Simulation summary

According to r²SCAN, a neutral In vacancy in Dy2InTe (space group Cmcm) (remark: 4f moments left out) has a change of the net moment by a vacancy of 0.00 μB.

According to G0W0@r2SCAN (with r2SCAN's spin-orbit coupling added), wurtzite-derived MgGeN2 has a theoretical least direct gap by G0W0 with spin-orbit coupling of 4.60 eV and a theoretical excess of the least direct gap over the band gap by G0W0 with spin-orbit coupling of 0.00 eV.